Computed values

We ran r2SCAN on the tantalum nitride TaN [P-6m2] (WC-type, at a hydrostatic pressure of 4 GPa) and found that its a-axis length is 2.925 Å and its unit cell dimension c is 2.876 Å.